DFT results

Formula & Case & Method & Remark & Result \\
\hline
monoclinic (P21/c) ZrO2 with Si on 6.25% of the cation sites & clamped to the polar phase's (001) plane at -2% biaxial strain, in its own lowest orientation, one quasi-random Zr30Si2O64 cell & r²SCAN+rVV10 & the monoclinic phase is strongly distorted & mean Bader charge of Si 3.30 e; mean Bader charge of Zr 2.68 e; mean Bader charge of O -1.36 e \\
centrosymmetric orthorhombic (Pbcn) HfO$_2$ with Si dopants on 6.25% of the metal sites & lattice-matched to the polar phase's (001) plane under +3% biaxial strain, own minimum-energy orientation, cation disorder from a single Hf$_{30}$Si$_2$O$_{64}$ SQS & r²SCAN+rVV10 & - & mean Bader charge of Si 3.32 e; mean Bader charge of Hf 2.74 e; mean Bader charge of O -1.39 e \\